Computed values

compound, symmetry, functional, E_surf [J/m^2]
Sm4Re3Al5(010) slab, "Amm2, orthorhombic", r2SCAN, 1.53
InTaO3(331) slab, "Fd-3m, cubic", r2SCAN, 0.90